Computed values

HfO<sub>2</sub>/SiO<sub>2</sub>/Si(001), Si dangling bond (backed by two Si and one O) with Sb in place of the Si (charge 0; 0.3 Å into the Si from the Si/SiO2 interface at the channel's upper face; nearest its centre are Sb at 0.0 Å, O at 2.0 Å and Si at 2.5 Å) in a stack
functional: PBEsol on HSE06 geometries
remark: atoms' shifts narrowly missed their lab check; one small model of the interface
O 1s ΔBE due to the defect (initial state, single atom, r = 2.0 Å from the defect centre): -0.45 eV
Si 2p ΔBE due to the defect (initial state, single atom, r = 2.5 Å from the defect centre): 0.18 eV
Si 2p ΔBE due to the defect (initial state, single atom, r = 2.6 Å from the defect centre): 0.15 eV
O 1s ΔBE due to the defect (initial state, single atom, r = 3.0 Å from the defect centre): 0.10 eV
O 1s ΔBE due to the defect (initial state, single atom, r = 3.2 Å from the defect centre): 0.06 eV
initial-state Si 2p core-level shift (CLS) in binding energy due to the defect for a single atom at 3.5 Å from its centre (lower in value of 2 inequivalent sites there): -0.22 eV

SiO2 on Si3N4, O vacancy (charge +2; 5.1 Å into the amorphous SiO2 from the interface; nearest its centre are O at 2.2 Å, O at 2.4 Å and Si at 2.5 Å) in a stack
functional: PBEsol on HSE06 geometries
remark: atoms' shifts narrowly missed their lab check; one small model of the interface
initial-state O 1s core-level shift (CLS) in binding energy due to the defect for a single atom at 3.1 Å from its centre (lower in value of 2 inequivalent sites there): 1.15 eV
initial-state ΔBE(O 1s) due to the defect (single atom, higher ΔBE of 2 site types 3.1 Å from defect center): 1.69 eV
O 1s ΔBE due to the defect (initial state, single atom, r = 3.2 Å from the defect centre): 0.98 eV
Si 2p ΔBE due to the defect (initial state, single atom, r = 3.4 Å from the defect centre): 1.32 eV
Si 2p ΔBE due to the defect (initial state, single atom, r = 3.5 Å from the defect centre): 1.40 eV
O 1s ΔBE due to the defect (initial state, single atom, r = 3.6 Å from the defect centre): 0.90 eV